Simulation summary

* lead zirconium sulfide (PbZrS3) (No. 62): r2SCAN max. polar LO freq. 339 1/cm
* strontium indium fluoride (Sr2InF7) (No. 14): r2SCAN max. polar LO freq. 481 1/cm
* hafnium tin oxide (HfSnO3) (No. 148): r²SCAN and r²SCAN+rVV10 max. polar LO freq. 668 1/cm
* Sr6TeSe2S3 (No. 12): r²SCAN and r²SCAN+rVV10 max. polar LO freq. 264 1/cm
* BaP2O6 (P212121): r2SCAN max. polar LO freq. 1335 1/cm
* Y2SiO5 (Pnma): r2SCAN max. polar LO freq. 1016 1/cm
* AsP3 (No. 8): r²SCAN and r²SCAN+rVV10 max. polar LO freq. 501 1/cm
* LaBiCu2O2S2 (P4mm): r2SCAN max. polar LO freq. 532 1/cm